DFT results

At the PET-MAD-S 1.6 (machine-learned potential) level, tetragonal K₂PtF₄Cl₂ (space group I4/mmm, #139) shows a volume of 19.0 Å³ per atom. According to vdW-DF2, orthorhombic ordered Si₀.₅Sn₀.₅ (space group Pmma, #51) has a volume of 29.9 Å³ per atom. According to BEEF-vdW, trigonal LiTlZrF₆ (space group P312, #149) (biaxially strained by +3% in the (0001) plane) has a volume of 19.0 Å³ per atom. At the rev-vdW-DF2 level, 1T-hafnium disulphide shows a volume of 21.9 Å³ per atom.